Calculated properties

formula  system  functional  remark  result
dissociation of adsorbed cyclo[CCCH2CH2CCCH2CH2] into cyclo[CCCH2CH2CCCH2CH]* and H* on Ir(211)  -  rev-vdW-DF2  not checked against measurements  reaction energy with each species adsorbed separately -0.48 eV
amorphous SiO2 film surface with an areal OH density of 4.1/nm²  reaction C4H7O2* + H* → C3H8 + CO2* at a full inhibitor layer of butanoic acid (bound by nPrCOOH + OH* → C4H7O2* + H2O; 3.4 per nm²), 1.45 nm² of surface per supercell  rev-vdW-DF2//r2SCAN+rVV10  r2SCAN+rVV10 missed its lab check on layers' densities and losses; one patch of a glass that a learned potential made; the gaseous product is hardly bound there; the slab has a lower form  reaction energy before product desorption 2.71 eV
Br transfer from adsorbed Al(N(CH3)2)2Br to the Al-terminated Al3Ta(110) surface to leave adsorbed Al(N(CH3)2)2  -  r2SCAN+rVV10//rev-vdW-DF2  this method puts whole depositions too far uphill  reaction energy with each species adsorbed separately 0.66 eV
reaction NH2* + O* → NH* + OH* on Ru/Si-terminated CsCl-type RuSi(110)  -  r2SCAN+rVV10//rev-vdW-DF2  not checked against measurements  reaction energy with each species adsorbed separately 0.10 eV
Si2H6* → SiH3SiH2* + H* on O-precovered, Si-terminated tetragonal MoSi2(112) (12.1 O/nm²)  slab area 1.24 × 10⁻¹⁴ cm² per cell  r2SCAN+rVV10//rev-vdW-DF2  not checked against measurements; the surface itself rearranges; the layer has a lower arrangement that the search missed; may include a further rebuilding of the surface  reaction energy with each species adsorbed separately -0.40 eV
wurtzite CoO(0001) with 5.7 bridging OH per nm² (a model of cobalt's native oxide)  reaction [C4H9S]* + MoCl5 → Cl* + [C4H9S]MoCl4 at a full inhibitor layer of butanethiol (bound by BuSH + OH* → C4H9S* + H2O; 5.7 per nm²), 1.40 nm² cell  r2SCAN+rVV10  not checked against measurements; other bonds change too; the separated products may be too high  E(separated products) − E(separated reactants) -0.36 eV
surface dissociation of SiH* to H* + Si* on Mo(110) precovered by silicon (14.3 atoms nm⁻²)  slab area 1.12 × 10⁻¹⁴ cm² per cell  rev-vdW-DF2  not checked against measurements; the surface itself rearranges; the layer rearranges into a higher form than its reference, and a lower one may exist  reaction energy with each species adsorbed separately -0.25 eV
surface step SiBr* + H* → HBr* + Si* over Si-terminated WSi2(112) (tetragonal phase)  -  optB88-vdW//rev-vdW-DF2  not checked against measurements  reaction energy with each species adsorbed separately 1.40 eV